monoclinic Te7O12F4 (space group No. 5) / r2SCAN+rVV10 / interlayer sliding barrier 11.05 meV/Å² / sliding barrier ΔE_slide (larger value if there are two inequivalent gaps) 11.05 meV/Å²
2H-PbI2 (space group P-3m1) / r2SCAN+rVV10 / interlayer sliding barrier 1.29 meV/Å² / sliding barrier ΔE_slide (larger value if there are two inequivalent gaps) 1.29 meV/Å²